With HSE06, we obtain for cubic double perovskite Sr2ZnWO6 a calculated energy band gap of 4.5 eV.
With r2SCAN, we obtain for KSn2As2 (R-3m) a net spin moment of 0.0 μ_B/atom.
Calculations on LiMgN (R-3m) with r2SCAN yield a mean atomic volume of 10 Å3/atom.
Calculations on Rb2LiVO4 (Cc) with r²SCAN+rVV10 yield a heat of formation of -2.4 eV per atom.
Calculations on Ba2YbPt2 (Immm) with r2SCAN (remark: the magnetic order is undecided) yield a maximum atomic magnetic moment μ_max of 0.21 μ_B, a saturation magnetisation μ_0M_s of 0.00 T, an unsigned degree of spin polarisation at EF of 0.0 % and an energy of the lowest non-ferromagnetic order relative to the ferromagnetic state of -1.9 meV per magnetic atom.
With HSE06, we obtain for NaAlF4 (Cmcm) a calculated energy band gap of 9.2 eV.
Calculations on VOBr (P4/mmm) with r²SCAN+rVV10 yield a net spin moment of 0.0 μ_B/atom.
Calculations on CaZn2As2 (P-3m1) with G0W0@r²SCAN (with r²SCAN's spin-orbit coupling added) yield a calculated Eg^dir (G0W0+SOC) of 1.34 eV and a calculated direct QP gap minus fundamental QP gap (G_0W_0, SOC included) of 0.00 eV.
Calculations on PbV2Cl6 (R3) with r²SCAN+rVV10 yield a heat of formation of -1.6 eV per atom.
With r²SCAN+rVV10, we obtain for LiPbP (P63/mmc) a mean atomic volume of 21 Å3/atom.
Calculations on KTl2TaS4 (I-42m) with G0W0 with spin-orbit coupling yield a calculated energy band gap of 3.4 eV.
Calculations on BaMo3Te3 (P63/m) with r²SCAN+rVV10 yield an ωp (maximum over directions) of 3.97 eV and a plasma energy ratio max(ħω_p)/min(ħω_p) of 5.01.
With the Bethe-Salpeter equation (on r²SCAN's bands), we obtain for SbOCl (Pnma) a Bethe-Salpeter binding energy Eb of the first singlet exciton of 0.742 eV, an energy of the first bright exciton relative to the lowest singlet exciton of 0.000 meV, a total oscillator strength of the lowest bright exciton of 1.76 per nm³, a f_osc (first bright exciton, optimal polarization) of 5.3 per nm³ and a singlet–triplet energy gap ΔEST of 605.8 meV.
With r²SCAN+rVV10, we obtain for NbS3-I (P-1) a mh* along the heaviest direction of 10.52 m_e, a VB1–VB2 splitting at the VBM of 0.61 eV, a closest approach in energy of the next band to the lowest conduction band in the vicinity of the CBM of 0.03 eV, a minimum splitting between the top two valence bands near the VBM of 0.04 eV and an average in-plane electron effective mass of 0.43 m_e.
With r2SCAN, we obtain for TiW3P4 (Pm) a spectral bandwidth of optical hyperbolicity of 0.00 eV, a chroma C* of 6, a perceptual lightness L* of 76, an a* value of 2, a CIELAB yellow-blue coordinate b* of 5 and a smallest principal value of ħω_p of 2.58 eV.
Calculations on La2NiAgSn2 (P3m1) with r2SCAN yield a net spin moment of 0.0 μ_B/atom.
Calculations on SrYPt (Pnma) with r2SCAN yield a net spin moment of 0.0 μ_B/atom.
Calculations on AuCl (Cmme) (temperature: 300, carriers: holes, doping: 19) with r²SCAN's bands with HSE06's correction to the gap (with spin-orbit coupling) yield a calculated band gap with SOC of 2.67 eV.
With PBEsol, we obtain for Na2Zn2AsP (P-6m2) a heat of formation of -0.4 eV per atom.
With r2SCAN, we obtain for AgWO3 (Pm-3m) a density ρ of 9.54 g/cm^3, a formation energy with respect to competing phases of 242 meV atom⁻¹, an E_coh per atom of 5.48 eV per atom and a total DOS at the Fermi energy of 0.22 per eV per atom.
Calculations on KAcO2 (R-3m) with r2SCAN yield an optical permittivity ε_opt of 3.38.
With PBEsol, with the gap widened to HSE06's, we obtain for MgZn5O6 (P31m) (carriers: electrons) a high-frequency dielectric constant with the band gap corrected to the HSE06 value of 3.7 and a static dielectric constant ε0 with a scissor correction to the HSE06 gap of 8.4.
With r2SCAN, we obtain for NaRh2H2 (I4/mmm) a mean atomic volume of 11 Å3/atom.
With rev-vdW-DF2, we obtain for LaGaOI2 (P4/nmm) a mean atomic volume of 29 Å3/atom.
Calculations on monoclinic Y2O3 (C2/m) with r2SCAN yield a net spin moment of 0.0 μ_B/atom.
Calculations on PdAsSe (P213) with r²SCAN+rVV10 yield a heat of formation of -0.4 eV per atom.
Calculations on Li5B4C6 (C2/m) with r²SCAN+rVV10 yield a net spin moment of 0.0 μ_B/atom.
Calculations on LiLaCu2P2 (P-3m1) with r2SCAN yield a heat of formation of -0.9 eV per atom.
Calculations on TlSbS2 (Cm) with r2SCAN yield a density ρ of 6.15 g/cm^3, a formation energy with respect to competing phases of 55 meV atom⁻¹ and an E_coh per atom of 2.98 eV per atom. In the lab, TlSbS2 (weissbergite, P-1) shows a density of 5.79 g/cm³.
Calculations on RbMgSb (P4/nmm) with r²SCAN+rVV10 yield a calculated Kane energy at the minimum direct band gap of 0.00 eV and a calculated optical absorption edge minus bandgap of 0.39 eV.
Calculations on Ag2SnBr6 (P-31m) with r²SCAN+rVV10 yield a heat of formation of -0.6 eV per atom.
Calculations on SrB2S4 (I422) (temperature: 300) with r2SCAN yield a four-phonon scattering fraction for heat-carrying modes at 300 K from the Boltzmann transport equation with r2SCAN of 8 % and a phonon mean free path at which the normalized cumulative κL reaches 0.5 (BTE with r2SCAN, T = 300 K) of 28.2 nm.